Simulation summary

1. cubic Ni1 Pt7 in Fm-3m: optB86b-vdW calculated band gap 0.00 eV